Calculated properties

* triclinic Al₂CdSeTe₃ (P1, no. 1), +1.5% uniaxial strain along [010]: PET-OMat-S (machine-learned potential) elastic strain energy 0.585 meV per atom, uniaxial stress (+ tensile, − compressive) 0.405 GPa
* rhombohedral Al₂GaInN₄ (R3̄m, no. 166), -2% uniaxial strain along [0001]: r2SCAN elastic strain energy 6.781 meV per atom, uniaxial stress (+ tensile, − compressive) -11.00 GPa
* tetragonal HfTe (I4₁md, no. 109), +4.5% shear strain between [110] and [001]: HSE12s elastic strain energy 7.681 meV per atom, τ 2.499 GPa
* rhombohedral HgCd₃Sb₄As₄ (R3m, no. 160), +1.5% biaxial strain in the (0001) plane: r²SCAN-L (remark: doubtful) elastic strain energy 2.261 meV per atom